{"compound": "PbCdTe2", "space_group": "R3m, no. 160", "system": "gold replacing cadmium, 1 in every 7 substituted", "method": "r²SCAN", "calculated widest gap near the Fermi level [eV]": 0.712, "calculated gap between filled and empty levels [eV]": 0.000}
{"compound": "Na2PtH6", "space_group": "Fm-3m, no. 225", "system": "lithium replacing sodium, 1 in every 8 substituted", "method": "HSE06@PBE", "calculated widest gap near the Fermi level [eV]": 4.402, "calculated gap between filled and empty levels [eV]": 4.402}
{"compound": "Ag2PdO2(100)", "space_group": "Immm, no. 71", "system": "thickness t = 9.2 Å", "method": "LAK", "work function [eV]": 4.91}
{"compound": "FeB-type HfSi", "space_group": "Pnma, no. 62", "method": "r²SCAN", "remark": "doubtful: it includes the strain energy of another functional's geometry", "formation energy [eV/atom]": -0.85, "expt.": "formation enthalpy -142 kJ/mol (298 K)"}
{"compound": "alpha-ThSi2-type LaSi2(100)", "system": "thickness t = 6.4 Å", "method": "r2SCAN+SOC", "calculated band gap [eV]": 0.00, "expt.": "bulk LaSi2 (tetragonal, I41/amd): band gap 0 eV (a metal, no gap)"}
{"compound": "Hf2Zr3TiN6", "space_group": "P3m1, no. 156", "system": "neutral titanium monovacancy, 48-site supercell", "method": "GGA-PBEsol", "density of states within about 0.4 eV of the Fermi level [states/eV per atom]": 0.295}
{"compound": "cubic InP", "space_group": "F-43m, no. 216", "system": "tin replacing indium, 1 in every 16 substituted", "method": "r²SCAN", "lattice constant a [Å]": 5.924, "mean distance from the doped site to its 4 nearest neighbours [Å]": 2.606, "change in volume per atom [%]": 0.961}
{"compound": "B20 CoSi", "space_group": "P213", "method": "PET-OMAD-S (machine-learned potential)", "volume [Å³/atom]": 10.5}
{"compound": "Mn2Fe3Ni7", "space_group": "Fmmm", "system": "Ag substituting for Ni (next to 4 Fe, 4 Mn and 4 Ni), 14.3% Ag", "method": "GGA-PBEsol", "density of states within about 0.4 eV of the Fermi level [states/eV per atom]": 0.964, "spin polarisation near the Fermi level [%]": -26.76, "net spin moment of the cell [μB]": 18.24, "largest spin moment on one atom [μB]": 3.013}
{"compound": "InGa2Al2Sb5(11-20)", "space_group": "R3m, no. 160", "system": "thickness t = 4.5 Å", "method": "GGA-PBE", "mean distance to the nearest neighbour [Å]": 2.667, "distance between the film's outermost nuclei [Å]": 3.147, "shortest distance between two atoms [Å]": 2.643}
{"compound": "ThCoSi3(100)", "space_group": "I4mm, no. 107", "system": "thickness t = 10.3 Å", "method": "r²SCAN", "mean distance to the nearest neighbour [Å]": 2.402, "distance between the film's outermost nuclei [Å]": 8.552, "shortest distance between two atoms [Å]": 2.167}
{"compound": "HfGeO4", "space_group": "Pmn2_1, no. 31", "method": "GGA-PBEsol", "calculated widest gap near the Fermi level [eV]": 1.986, "calculated gap between filled and empty levels [eV]": 1.986}
{"compound": "diamond cubic Si", "space_group": "Fd-3m", "system": "(111) surface, 18.9 Å film, hydrogen-capped", "method": "AM05", "ionization potential [eV]": 4.61}
{"compound": "MoN(101)", "space_group": "I4/mmm, no. 139", "system": "thickness t = 5.5 Å", "method": "DFT-LDA", "remark": "doubtful: it includes the strain energy of another functional's geometry", "surface energy [J/m2]": 2.43}
{"compound": "Nb2CO", "space_group": "R-3m, no. 166", "system": "neutral carbon monovacancy, 28-atom simulation cell, with respect to the elemental phases", "method": "GGA-PBEsol", "formation energy [eV]": 0.88}
{"compound": "ScIn3N4", "space_group": "Pm-3m, no. 221", "system": "mercury replacing scandium, 1 in every 4 substituted", "method": "mBJ", "net spin moment of the cell [μB]": 1, "largest spin moment on one atom [μB]": 0.126}
{"compound": "IrCoCu2Al4", "space_group": "P4mm, no. 99", "system": "germanium replacing aluminum (next to 4 Cu and 4 Ir), 25% Ge-doped", "method": "GGA-PBE", "density of states within about 0.4 eV of the Fermi level [states/eV per atom]": 0.382, "spin polarisation near the Fermi level [%]": 0.42, "net spin moment of the cell [μB]": 0.325, "largest spin moment on one atom [μB]": 0.468}
{"compound": "Ti3NbSi8", "space_group": "Cm, no. 8", "system": "molybdenum replacing titanium (site 1 of 2), 1 in every 6 substituted", "method": "SevenNet-l3i5 (machine-learned potential)", "substitution energy [eV]": 0.34}
{"compound": "Cd2MgS3", "space_group": "P3m1, no. 156", "system": "arsenic replacing sulfur (next to 1 Cd and 3 Mg), 1 in every 12 substituted", "method": "GGA-PBEsol", "calculated widest gap near the Fermi level [eV]": 1.033, "calculated gap between filled and empty levels [eV]": 0.000}
{"compound": "SnGeTe4", "system": "freestanding sheet", "method": "r²SCAN", "lattice constant a [Å]": 3.961, "lattice constant b [Å]": 6.954, "mean distance to the nearest neighbour [Å]": 2.855, "height between the outermost atoms [Å]": 3.521, "mean distance from Te to its 3 nearest neighbours [Å]": 2.882}
{"compound": "TiMoS2Se2", "space_group": "P3m1, no. 156", "system": "neutral selenium-on-sulfur antisite defect (next to 3 Mo), 24-atom simulation cell, with respect to the elemental phases", "method": "RPBE", "remark": "doubtful: it includes the strain energy of another functional's geometry", "formation energy [eV]": 0.21}
{"compound": "1T-HfS2", "space_group": "P-3m1, no. 164", "system": "freestanding sheet, 2 layers thick", "method": "PBE+D3(BJ)", "ionization potential [eV]": 6.33}
{"compound": "GaBAl2As2Sb2", "space_group": "Cm, no. 8", "method": "PET-MAD-S 1.6+D3(BJ) (machine-learned potential)", "volume [Å³/atom]": 22.8}
{"compound": "CuPt-ordered Ga2PAs", "space_group": "R3m, no. 160", "system": "neutral native arsenic interstitial, 28-atom simulation cell, with respect to the elemental phases", "method": "PET-OMat-S (machine-learned potential)", "formation energy [eV]": 3.29}